Calculated properties

formula  symmetry  method  binding energy of a hydrogen-like donor [meV]  orbital radius of a hydrogen-like donor [Å]  static permittivity that screens a point charge
Mg2In2Te5  P-3m1  r2SCAN+rVV10  8.1  59.9  14.9
In2Se2S  I41md  r2SCAN+rVV10  59.8  15.5  7.9